a-SiO2 surface with an areal OH density of 4.1 × 10¹⁴ cm⁻², reaction O-H* + O-In(OH)2* → (O)2In(OH)* + H2O (condensation; following O-H* + InMe3 → O-InMe2* + CH4 and then O-InMe2* + H2O → O-InMe(OH)* + CH4 and then O-InMe(OH)* + H2O → O-In(OH)2* + CH4; the grafted In is bonded to one O and one OH of the surface), 1.45 nm² surface cell by r2SCAN+rVV10 (remark: one patch of a glass that a learned potential made) → highest occupied level of the slab relative to the vacuum level before the reaction -7.63 eV, lowest unoccupied energy level of the starting slab with respect to vacuum -2.72 eV, out-of-plane dipole moment change per cell from the starting surface to the transition state (outward positive) 0.15 e Å